DFT results

Q: What does B3LYP-D4/C-PCM with 12 explicit outer waters give for the [Co(C2H7NO)2(H2O)2]³⁺ complex in water (octahedral, singlet, ligand bound by 2 alcohol OH and 2 amine N, protonated at coordinated alcohol O ×2; ligand, in any protonation state: ethanolamine)?
A: The mean bond length from Co to the ligand's alcohol OH is 1.942 Å, the mean bond length from Co to the ligand's amine N is 1.931 Å, the mean bond length from Co to water is 1.927 Å, the number of hydrogen bonds donated to the outer waters is 9 and the number of hydrogen bonds accepted from the outer waters is 0.00.